Task: estimate the PBEsol result for LuGaPAs in Pmm2 (+0.8% biaxial strain in the (010) plane).
Answer: unit-cell parameter a 4.082 Å, length of lattice vector b 4.098 Å, c-axis length 6.150 Å, crystal density 5.658 g/cc, average distance from each atom to its closest neighbor 2.493 Å and shortest Lu–neighbor distance in the first coordination shell 2.635 Å